DFT results

Compound; Symmetry; Case; Method; Result
Pb3SnRu2O9; P4/mmm, #123; under biaxial strain of +1% in the (110) plane; DFT-PBEsol; net magnetic moment 0.24 μB per atom
AgIn; P-6m2; -2% biaxial strain in the (11-20) plane; LDA (VWN); "density of states within about 0.2 eV of the Fermi level 0.299 states/eV per atom; mean Fermi velocity 10.97 10⁵ m/s"
PZT 50/50; P4mm, #99; -; PBE0; theoretical smallest direct gap 4.103 eV
NbWS3Te; Pmm2, #25; uniaxially strained by +2.4% along [001], zero transverse strain; PBE+D3(BJ); "density of states within about 0.4 eV of the Fermi level 0.444 states/eV per atom; energy relative to the unstrained cell 3.043 meV/atom; uniaxial stress, positive in tension 2.384 GPa"